Crystal & Space group & Method & net magnetic moment μ [Bohr magnetons per atom] \\
\hline
GaRhTe$_{3}$ & R3m & r²SCAN+rVV10 & 0.00 \\
ScFe$_{6}$Sn$_{6}$ & P6/mmm & r2SCAN & 0.00 \\